First-principles data

ordered Mg$_{0.5}$Zn$_{0.5}$Se (P-4m2), substitutional Pt on the Mg site, an ordered alloy
functional: r²SCAN+rVV10
Pt–Se nearest-neighbour bond length for charge 0: 2.51 angstrom
distance of the Pt atom from the lattice site, charge 0: 0.17 angstrom
Pt–Se nearest-neighbour bond length for charge -1: 2.44 angstrom
distance of the Pt atom from the lattice site, charge -1: 0.79 angstrom
Pt–Se nearest-neighbour bond length for charge -2: 2.43 angstrom
distance of the Pt atom from the lattice site, charge -2: 1.00 angstrom